DFT results

Crystal	Space group	System	Functional	Result
MoRu5	P-6m2	-	LDA	mean density of states in a window of roughly ±0.4 eV centred on EF 0.927 states/eV per atom
orthorhombic Sr2CaGa2Ge2	Immm, No. 71	neutral calcium antisite on the strontium site (CaSr), 35-atom supercell	HSE12s	mean density of states in a window of roughly ±0.4 eV centred on EF 0.254 states/eV per atom
hP12-WB2	-	gold-for-tungsten substitution (AuW), dopant: Au, 6.25%	HISS	mean density of states in a window of roughly ±0.4 eV centred on EF 0.197 states/eV per atom
tetragonal La2MnAu3Ge4	P-4m2, No. 115	neutral gold antisite on the germanium site (AuGe) (site 2 of 3), 30-atom supercell	GGA-PBEsol	mean density of states in a window of roughly ±0.4 eV centred on EF 0.461 states/eV per atom; spin polarization near the Fermi level -13.76 %; net spin magnetisation per cell 11.45 μB; largest local magnetic moment (spin contribution) 3.530 μB
hexagonal VSn2	P6222, No. 180	-	BLYP	mean density of states in a window of roughly ±0.4 eV centred on EF 0.680 states/eV per atom; spin polarization near the Fermi level 9.54 %; largest local magnetic moment (spin contribution) 0.722 μB
NiPtAl	Pnma	-	TM	mean density of states in a window of roughly ±0.4 eV centred on EF 0.570 states/eV per atom
orthorhombic V13Pd3	Amm2, No. 38	neutral vanadium vacancy (Vac_V) (site 2 of 7), 32-atom supercell	HISS	mean density of states in a window of roughly ±0.4 eV centred on EF 0.669 states/eV per atom
tetragonal WMo2Cr	P4mm, No. 99	tantalum-for-tungsten substitution (TaW), 1 of 8 replaced	r2SCAN+SOC	mean density of states in a window of roughly ±0.4 eV centred on EF 0.549 states/eV per atom
tetragonal LaZrGe	P4/nmm, No. 129	neutral lanthanum self-interstitial (La_i), 24-atom supercell	r²SCAN	mean density of states in a window of roughly ±0.4 eV centred on EF 0.863 states/eV per atom
NiAs-type TiSe	P63/mmc, No. 194	ruthenium-for-titanium substitution (RuTi), 1 of 18 replaced	r2SCAN-L	mean density of states in a window of roughly ±0.4 eV centred on EF 0.807 states/eV per atom
tetragonal Cu2SiSe4	I-42m, No. 121	-	LDA	mean density of states in a window of roughly ±0.4 eV centred on EF 0.678 states/eV per atom
monoclinic SrIrCuO5	C2/c, No. 15	neutral oxygen vacancy (VO) (site 2 of 3), 32-atom supercell	r²SCAN	mean density of states in a window of roughly ±0.4 eV centred on EF 0.447 states/eV per atom; spin polarization near the Fermi level -9.68 %; net spin magnetisation per cell 5.907 μB; largest local magnetic moment (spin contribution) 0.968 μB
orthorhombic Mg2ScPd	Cmcm, No. 63	zinc-for-magnesium substitution (ZnMg), 1 of 12 replaced	HSE06	mean density of states in a window of roughly ±0.4 eV centred on EF 0.494 states/eV per atom
rhombohedral Ta3WC3	R3m, No. 160	-	LDA	mean density of states in a window of roughly ±0.4 eV centred on EF 0.401 states/eV per atom
AlNbCN	P3m1	Hf substituting for Nb (next to 1 C and 4 N), 1 in 12	HSE06	mean density of states in a window of roughly ±0.4 eV centred on EF 0.131 states/eV per atom
rhombohedral Ti3Ni4	R-3, No. 148	tantalum-for-titanium substitution (TaTi), 1 of 12 replaced	GGA-PBEsol	mean density of states in a window of roughly ±0.4 eV centred on EF 0.890 states/eV per atom